DFT results

GGA-PBEsol gives the Pd<sub>Ni</sub> defect in Co<sub>2</sub>NiCuAl<sub>4</sub> in P4mm (1 in every 4 substituted) a ΔE<sub>sub</sub> of -0.22 eV.

r2SCAN+SOC gives the In<sub>Ge</sub> defect in LaIr<sub>2</sub>SnGe in P4/nmm (1 in every 8 substituted) (remark: doubtful: it includes the strain energy of another functional's geometry) a ΔE<sub>sub</sub> of 0.81 eV.